Calculated properties

With PBEsol on r2SCAN geometries, we obtain for solute Hf atoms in nickel monoaluminide (NiAl) in Pm-3m, no. 221 (Δμi ≤ 0 and vacancy E_f ≥ 0 as the only bounds on the rich limits, no limits from other compounds) (remark: the same calculation in r2SCAN missed its lab check; this route is in doubt) an equilibrium activation energy for diffusion by the Ni vacancy mechanism, relative to its most stable site (Ni-rich limit) of 6.74 eV, an equilibrium activation energy for diffusion by the Al vacancy mechanism, relative to its most stable site (Ni-rich limit) of 2.59 eV, an equilibrium activation energy for diffusion by the Ni vacancy mechanism, relative to its most stable site (Al-rich limit) of 3.38 eV and an equilibrium activation energy for diffusion by the Al vacancy mechanism, relative to its most stable site (Al-rich limit) of 3.71 eV.